Simulation summary

| crystal | symmetry | system | functional | result |
|---|---|---|---|---|
| tetragonal InCu2Mg3 | P4/mmm | +1.5% biaxial strain in the (001) plane | HSE12 | density of states within about 0.2 eV of the Fermi energy 0.268 states/eV per atom |
| VRu2Zn | P4/mmm | at 12 GPa | vdW-DF3-opt2 | density of states within about 0.2 eV of the Fermi energy 0.644 states/eV per atom; mean magnitude of the group velocity on the Fermi surface 3.651 10⁵ m/s |